DFT results

## β-Si3N4(0001) surface with 6.0 NH2/nm² and 6.0 NH/nm², reaction N-SiHCl2* + N → N-SiCl2* + NH (hydrogen abstraction by a radical; following N-H* + SiHCl3 → N-SiHCl2* + HCl; the grafted Si is bonded to one NH of the surface), 1.50 nm² cell
r2SCAN+rVV10 results
remark: not checked against measurements; no other adsorption site was searched
reactant E_ad (negative for exothermic adsorption): -0.11 eV